Calculated properties

| crystal | space group | method | result |
|---|---|---|---|
| Ag5PS4Cl2 | Amm2 | r²SCAN | electrons per atom (filled shells, Ag 4d) 9.9; band centre from the valence band top (filled shells, Ag 4d) -2.76 eV; electrons per atom (filled shells, P 3p) 2.8; electrons per atom (filled shells, S 3p) 4.7; band centre from the valence band top (filled shells, S 3p) -3.18 eV; electrons per atom (filled shells, Cl 3p) 5.6 |
| Sn2NpK3S6 | C2/m | r2SCAN+rVV10 | electrons per atom (filled shells, K 3p) 6.0; band centre from the Fermi level (filled shells, K 3p) -14.05 eV; electrons per atom (filled shells, Np 6d) 2.4; electrons per atom (filled shells, Np 5f) 3.9; band centre from the Fermi level (filled shells, Np 5f) -1.26 eV; electrons per atom (filled shells, Sn 5s) 1.8 |